AsNbO₄ (Pna2₁)
functional: r2SCAN meta-GGA
density: 4.79 g/cm³
energy above competing phases: 30 meV/atom
cohesive energy: 5.60 eV/atom